Computed values

Crystal, System, Method, Remark, ⁶⁷Zn isotropic hyperfine interaction A_iso [MHz], Axial component (A∥ − A_iso)/2 of the ⁶⁷Zn hyperfine tensor [MHz]
zinc monoxide, "vacancy–copper complex (V_O–Cu_Zn), charge 0, spin 1/2, about Cs symmetry, nucleus: Zn with 3 O at 2.00 to 2.01 Å, 2.99 Å from the atom with the most spin", HSE, this charge is never the stable one; the isotropic part lacks core polarization, -2.89, 0.26
aluminium nitride, "zirconium–zinc complex (Zr_Al–Zn_Al), charge +1, spin 1/2, about Cs symmetry, nucleus: Zn with 4 N at 1.96 to 2.18 Å, part of the defect, 2.18 Å from the atom with the most spin", HSE, the isotropic part lacks core polarization, -54.7, 9.35